Within DD-RSH-CAM, a missing oxygen atom in monoclinic Na8Ga2O7 (space group P2_1/c, no. 14) (site 4e at 0.04 0.65 0.61) (remark: further charges may be stable) is found to have a (+2/+1) CTL above the VBM of 3.73 eV, a (+2/+1) CTL below the CBM of 2.58 eV, a (+1/0) CTL above the VBM of 4.34 eV and a (+1/0) CTL below the CBM of 1.97 eV.
Within HSE06, a hydrogen interstitial defect in monoclinic KHfS2F (space group P2_1/m, no. 11) is found to have a (+1/-1) CTL above the VBM of 2.48 eV and a (+1/-1) CTL below the CBM of 0.27 eV.